Calculated properties

We ran HSE06 ΔSCF on r2SCAN geometries on Ga replacing Zr neighboring Cl replacing O ($\mathrm{Ga_{Zr}}$–$\mathrm{Cl_{O}}$) in baddeleyite (ZrO$_2$) (charge 0, on the O site with 3 Zr at 2.05 to 2.16 Å, atom: Zr with 6 O at 2.06 to 2.23 Å and 1 Cl at 2.49 Å, 2.5 Å from the defect) (remark: such values missed their lab check, which had only other elements) and found that its Zr 3d XPS chemical shift relative to the defect-free host is 0.04 eV.